Simulation summary

DFT (r2SCAN) gives Ba₂Ge₂Sr (P2₁/c) a volume of 35.9 Å³ per atom. DFT (r2SCAN) predicts that EuNi3N3 (Pmm2) has a volume of 15.5 Å³ per atom. DFT (r2SCAN) predicts that Ga₃La₂Mn₃Ni₄ (P6/mmm) has a volume of 16.7 Å³ per atom. DFT (r2SCAN) gives CoLu (I4₁/amd) a volume of 19.0 Å³ per atom. r2SCAN+rVV10 gives BiSc2F3 (I4mm) a volume of 19.8 Å³ per atom. DFT (r2SCAN) gives Mn₆NbV₂ (Fmmm) a volume of 14.6 Å³ per atom. r2SCAN+rVV10 predicts that Br₄KTl (Pnma) has a volume of 37.0 Å³ per atom. DFT (r2SCAN) gives Zr2W3B3 (P4/mbm) a volume of 13.3 Å³ per atom. r2SCAN+U gives MoO₆Sc₃ (Ia3̄) a volume of 12.0 Å³ per atom. r2SCAN+U gives O₆Ru₃Ti (R3) a volume of 10.4 Å³ per atom. DFT (r2SCAN) predicts that F₅K₃Sr (Cmcm) has a volume of 19.4 Å³ per atom. r2SCAN+rVV10 predicts that In₃S₆Sc (I4₁/amd) (nonmagnetic calculation) has a volume of 23.4 Å³ per atom.